Computed values

According to PBE0-D3(BJ), gaseous BiMe2(NCO) has an interatomic distance between the central bismuth atom and the carbon atom of the ligand of 2.235 Å, an interatomic distance between the central bismuth atom and the nitrogen atom of the ligand of 2.156 Å, a q_IAO of the central Bi of 0.96 e and a central-atom Bi charge from Bader charge analysis of 1.22 e.
At the a collision-limit estimate on r2SCAN-D4//PBE0-D3(BJ) level, the gas-phase reaction NbI3 → NbI2 + I (remark: not checked against measurements) shows a common logarithm of an upper bound on the high-pressure-limit rate constant in s⁻¹ at 200 °C of -15.8, a common logarithm of an upper bound on the high-pressure-limit rate constant in s⁻¹ at 300 °C of -10.2 and a common logarithm of an upper bound on the high-pressure-limit rate constant in s⁻¹ at 400 °C of -6.3.
At the ωB97M-V//ωB97X-D3(BJ) level, gaseous AlMe2(OtBu) (name: (tert-butoxo)dimethylaluminium) (remark: not checked against measurements; the ion is at best metastable) shows an adiabatic electron affinity of -0.22 eV and a VDE (anion) of 0.59 eV.
At the r2SCAN on HSE06 geometries level, a silicon self-interstitial (Si_i) in zinc-blende Si0.5Ge0.5 (F-43m) (an ordered alloy, charge +1, spin 1/2, about C1 symmetry, nucleus: Si with 5 Ge at 2.37 to 2.69 Å, 4.88 Å from the atom with the most spin) (remark: this charge is never the stable one; sensitive to the k-mesh) shows a local spin population from Voronoi analysis of 0.040 electrons.